| Compound | Space group | Case | Theory | Remark | Result |
|---|---|---|---|---|---|
| monoclinic hafnium oxide | P2_1/c, monoclinic | (Lu_Hf–Y_Hf) defect complex, charge -1, spin 1/2, about C1 symmetry, nucleus: Hf with 7 O at 2.04 to 2.26 Å, 3.91 Å from the atom with the most spin | HSE06 | this charge is never the stable one; the isotropic part lacks core polarization | principal ¹⁷⁷Hf hyperfine value (smallest in size) -2.56 MHz; principal ¹⁷⁷Hf hyperfine value (middle in size) -2.63 MHz; principal ¹⁷⁷Hf hyperfine value (largest in size) -2.75 MHz |
| quartz (silica) | P3_221, trigonal | (Mg_Si–Li_i) defect complex, total magnetic moment 2 μB for q = +1 and 1 μB for q = 0 | HISS | the spin is unsure; such values missed their lab check | vertical emission energy if radiative (electron capture at charge +1) 5.60 eV; vertical photoionization energy (electron release from charge 0) 8.64 eV; vertical emission energy if radiative (hole capture at charge 0) 0.34 eV; vertical photoionization energy (hole release from charge +1) 3.38 eV |